compound & symmetry & case & functional & total magnetic moment per atom [Bohr magnetons per atom] \\
\hline
γ-HMnO2 & - & at 4 GPa & PBE+U & 0.0 \\
InFe2GaO6 & P-3m1, trigonal & ferromagnetic configuration & GGA-PBEsol & 0.5 \\
WVS2Se2 & P-6m2, hexagonal & lattice parameters set to WMoS2Se2 values & PBE+D3(BJ) & 0.1 \\
CdMnSe2 & Cm, monoclinic & - & r²SCAN & 0.0 \\